Simulation summary

[transition-state theory on HSE06-D3(BJ)//r2SCAN+rVV10] a-HfO2 with a surface OH coverage of 6.7 per nm², reaction O-H* + HfCpCl3 → O-HfCl3* + CpH (HfCpCl3 = trichloro(cyclopentadienyl)hafnium) at a full inhibitor layer of aniline (bound by aniline + OH* → C6H6N* + H2O; 4.2 per nm²), less one molecule per cell,, 1.19 nm² supercell, gas pressure 10 Pa (remark: not checked against measurements; one patch of a glass that a learned potential made; with estimated vibrations): log10 of the rate constant from the adsorbed state in s⁻¹ at 250 °C = -1.4
[transition-state theory on ωB97M-V//r2SCAN+rVV10] a-SiO2 with a surface OH coverage of 4.1 per nm², reaction O-[C3H9Si]* + Mn(iPr-amd)2 → O-Mn(iPr-amd)* + [C3H9Si]iPr-amd (Mn(iPr-amd)2 = bis(N,N'-diisopropylacetamidinato)manganese) at a full inhibitor layer of (dimethylamino)trimethylsilane (bound by SiMe3(NMe2) + H* → SiC3H9* + C2H7N; 2.8 per nm²), less one molecule per cell,, 1.45 nm² supercell, gas pressure 10 Pa (remark: not checked against measurements; a higher saddle may lie on the way; an unconfirmed saddle; crowded by its periodic images; one patch of a glass that a learned potential made; the slab has a lower form; with estimated vibrations): log10 of the rate constant from the adsorbed state in s⁻¹ at 250 °C = -16.1
[transition-state theory on rev-vdW-DF2//r2SCAN+rVV10] Ru(0001) (clean surface), reaction CCTBA → C12H9Co2O6* + H* (by C-H scission; CCTBA = dicobalt hexacarbonyl tert-butylacetylene) at a full inhibitor layer of aniline (bound by aniline → C6H6N* + ½ H2; 1.9 per nm²), 1.57 nm² supercell, gas pressure 10 Pa (remark: not checked against measurements; from a constrained structure, not a true saddle; other bonds change too; the inhibitors move aside, over an unknown barrier; the top may be a constrained point on the way into the layer; with estimated vibrations): log10 of the rate constant from the adsorbed state in s⁻¹ at 250 °C = 7.7
[transition-state theory on rev-vdW-DF2//r2SCAN+rVV10] W(110) (clean surface), reaction AlCl3 → AlCl2* + Cl* at a full inhibitor layer of butanethiol (bound by BuSH → C4H9S* + ½ H2; 6.1 per nm²), less one molecule per cell,, 1.48 nm² supercell, gas pressure 10 Pa (remark: not checked against measurements; from a constrained structure, not a true saddle; the inhibitors move aside, over an unknown barrier; the rate leaves out the wait in a deeper state, so may be far too fast; the reference layer relaxed to a lower form; the top may be a constrained point on the way into the layer; with estimated vibrations): log10 of the rate constant from the adsorbed state in s⁻¹ at 250 °C = 3.0
[transition-state theory on optB88-vdW//r2SCAN+rVV10] Cu(111) (clean surface), reaction HfCp(OMe)3 → Hf(OMe)3* + C5H5* (HfCp(OMe)3 = (cyclopentadienyl)trimethoxohafnium) at a full inhibitor layer of butanethiol (bound by BuSH → C4H9S* + ½ H2; 6.1 per nm²), 1.48 nm² supercell, gas pressure 10 Pa (remark: not checked against measurements; a structure isn't fully relaxed; a surface atom is drawn up, over an unknown barrier; from a constrained structure, not a true saddle; its electronic state is in doubt; with estimated vibrations): log10 of the rate constant from the adsorbed state in s⁻¹ at 250 °C = -26.8
[transition-state theory on rev-vdW-DF2//r2SCAN+rVV10] TiN(111) + 1 ML O (next-layer N sites) + 1/3 ML H (on O), reaction O-[C6H11]* + Hf(NMe2)4 → O-Hf(NMe2)3* + [C6H11]NMe2 (Hf(NMe2)4 = tetrakis(dimethylamido)hafnium) at a full inhibitor layer of 3-hexyne (bound by hexyne + H* → C6H11*; 3.1 per nm²), less one molecule per cell,, 1.62 nm² supercell, gas pressure 10 Pa (remark: not checked against measurements; a surface atom is drawn up, over an unknown barrier; from a constrained structure, not a true saddle; other bonds change too; with estimated vibrations): log10 of the rate constant from the adsorbed state in s⁻¹ at 250 °C = -24.7
[transition-state theory on optB88-vdW//r2SCAN+rVV10] β-Si3N4(0001) with 6.0 OH and 6.0 NH per nm², reaction O-H* + Ru(EtCp)(dmpd) → O-Ru(dmpd)* + EtCpH (Ru(EtCp)(dmpd) = (2,4-dimethylpentadienyl)(ethylcyclopentadienyl)ruthenium), 1.50 nm² cell, gas at 10 Pa (remark: r2SCAN+rVV10 missed its lab check on sticking probabilities; the slab has a lower form): log10 of the rate constant from the adsorbed state in s⁻¹ at 250 °C = -1.6